First-principles data

r2SCAN meta-GGA gives Ca2CuIn (I4/mmm) a formation enthalpy of -0.24 eV/atom.
r2SCAN meta-GGA gives LiSr₃MoO₆ (C2/c) a formation enthalpy of -2.73 eV/atom.